First-principles data

Zr in bcc Mo at the Σ = 3 symmetric tilt boundary, GB plane (111), rotation axis [1-10], one solute per 0.69 nm² of boundary area | r²SCAN (remark: this method missed its lab check) | segregation energy from a substitutional site in bulk Mo (negative if bound) (most stable site): -0.59 eV